Calculated properties

Hf3NbC2Si2 (space group P3m1), (11-20) surface, 4.8 Å film by HSE06 → calculated Eg 0.00 eV
delafossite copper indium oxide, palladium at the copper position, 1 in every 7 substituted by BEEF-vdW → net spin magnetic moment per cell 0.977 μ_B, maximum local spin moment 0.510 μ_B
Nb2Co2In (space group P4/mbm), (100) surface, 3.5 Å film by LDA (remark: doubtful) → E_vac − EF 4.42 eV
Y3Ir2Pd (space group Cmmm), Co substituting for Ir, 25% Co by HISS → density of states N(E) averaged over approximately EF ± 0.4 eV 0.353 states/eV per atom, spin polarisation of the electronic states near the Fermi level 13.71 %, net spin magnetic moment per cell 1.736 μ_B, maximum local spin moment 1.865 μ_B
YCaS₂ (space group P6₃/mmc, No. 194), zirconium at the calcium position, 1 in every 8 substituted by r2SCAN+SOC (remark: doubtful: the average over energy may be far from the value at the Fermi level itself, and can even change the other way) → density of states N(E) averaged over approximately EF ± 0.4 eV 0.351 states/eV per atom
SnCdAsSb (space group Cc, No. 9), (0 1 0) surface plane, slab thickness = 17.9 Å by r2SCAN → E_vac − E_VBM 4.94 eV
Sn₂CaSrO₆ (space group Pmn2₁, No. 31), sodium at the calcium position, 1 in every 4 substituted by r2SCAN → cell length a 8.003 Å, lattice constant b 5.706 Å, lattice constant c 5.633 Å, mean dopant-site bond length (CN = 8) 2.669 Å, relative variation of the volume per atom 0.161 %
Zn₃Pt₂Sr (space group P6/mmm, No. 191), lanthanum at the strontium position, 1 in every 6 substituted by optB86b-vdW → density of states N(E) averaged over approximately EF ± 0.4 eV 0.389 states/eV per atom
MnAuO3 (space group P21/m), (100) surface, 17.8 Å film by r2SCAN+rVV10 (remark: not the ground state) → calculated Eg 0.00 eV
In₂ZnPdPt₂Hf₃, (010) film, ~13 Å thick ({10-10} of the parent hexagonal lattice) by MS-B86bl → density of states N(E) averaged over approximately EF ± 0.2 eV 0.666 states/eV per atom
B₃N₂P (space group C222, No. 21), neutral nitrogen antisite on the phosphorus site, 24-atom supercell by r2SCAN → mean outward relaxation of the nearest neighbours around the defect -0.197 Å, maximum change in position of a host atom 0.232 Å
CuNa₅O₂Te (space group P4/mmm, No. 123), neutral native copper interstitial, supercell size: 36 atoms, reference: pure elements by HSE06 (remark: doubtful: it includes the strain energy of another functional's geometry) → ΔEf 2.21 eV
RhSeI (space group P2₁/m, No. 11), sheet, 1L by rev-vdW-DF2 → formation energy -0.42 eV/atom
Li₂KF₃ (space group I4/mmm, No. 139), neutral fluorine-site vacancy (4-fold site), 54-atom supercell by LC-ωPBE → calculated width of the largest electronic gap close to EF 7.248 eV, calculated energy gap between occupied and unoccupied states 7.093 eV, net spin magnetic moment per cell 1 μ_B, maximum local spin moment 0.019 μ_B
Al₂Fe (space group P4/mmm, No. 123) by SCAN+rVV10 → density of states N(E) averaged over approximately EF ± 0.4 eV 0.393 states/eV per atom, spin polarisation of the electronic states near the Fermi level -4.80 %, maximum local spin moment 1.535 μ_B
2H-WS2 (space group P63/mmc) by AM05 → calculated width of the largest electronic gap close to EF 0.991 eV, calculated energy gap between occupied and unoccupied states 0.991 eV [measured: band gap 1.4 eV (indirect, bulk)]
MgBaSi (space group Pnma, No. 62), neutral silicon-site vacancy, supercell size: 24 atoms, reference: pure elements by PBEsol → ΔEf 1.87 eV
AlCr₃Mn₂S₈ (space group R3̄m, No. 166), neutral aluminum antisite on the manganese site, 28-atom supercell by PBEsol (remark: doubtful: the moment doesn't fit the electron count, so bands are partly filled on this k-mesh) → net spin magnetic moment per cell 3.778 μ_B, maximum local spin moment 3.850 μ_B
ZnCa₂O₃ (space group Cmc2₁, No. 36) by EV93 → me* 0.46 m₀
Mg3Rh2NiIn3 (space group P-62m) by SevenNet-l3i5 (machine-learned potential) (remark: without LO-TO splitting) → highest phonon wavenumber at q = 0 (without LO–TO splitting) 226 cm-1
SnAuPd₄ (space group C2/m, No. 12), (1 0 0) surface plane, slab thickness = 16.7 Å by OFR2 (remark: doubtful: it includes the strain energy of another functional's geometry) → γ_surf 1.56 J m-2
Al₂Ba₃GeSi (space group Imm2, No. 44), (0 1 0) surface plane, slab thickness = 12.5 Å by r2SCAN → ⟨dNN⟩ 2.938 Å, geometric slab thickness excluding atomic radii 10.48 Å, smallest interatomic separation 2.519 Å
BiAs₃Se₆ (space group P2₁/m, No. 11), (0 1 0) surface plane, slab thickness = 5.7 Å by LDA → electron affinity (EA) 4.93 eV
ZnAgAu₄Mg₂ (space group P4/mmm, No. 123), indium at the magnesium position (14-fold site), 1 in every 8 substituted by PBEsol → energy of substitution 0.84 eV
ordered Al₂Se₂.₅S₀.₅ (space group Cm, No. 8) by vdW-DF-cx → calculated Eg 2.01 eV
AlZn₂Mg₂, (100) film, slab thickness of about 13 Å, indexed in the ordered cell, Mg atoms nearest the surface replaced with Pb by PBEsol+D3(BJ) (remark: doubtful) → density of states N(E) averaged over approximately EF ± 0.2 eV 0.407 states/eV per atom
Ga₆Hg₃AgBa₂ (space group P6̄m2, No. 187) by r2SCAN → formation energy -0.26 eV/atom
MoW₂NbTe₈ (space group Pmm2, No. 25) by r2SCAN-L (remark: doubtful: the average over energy may be far from the value at the Fermi level itself, and can even change the other way) → density of states N(E) averaged over approximately EF ± 0.4 eV 0.344 states/eV per atom
TiZrGe (space group I4/mmm, No. 139), (0 0 1) surface plane, slab thickness = 14.8 Å by HISS → density of states N(E) averaged over approximately EF ± 0.2 eV 0.658 states/eV per atom
ULi₂N₂ (space group P3̄m1, No. 164) by PBEsol → volume per atom 11.3 Å³/atom
Ge₆SnSe₈, arsenic at the selenium position (site 4 of 4) in a sheet, 1 in every 16 substituted by PBEsol → electron affinity (EA) 4.94 eV
ZnGa2Se4 (space group Cm) by rev-vdW-DF2 → density of states N(E) averaged over approximately EF ± 0.4 eV 0.129 states/eV per atom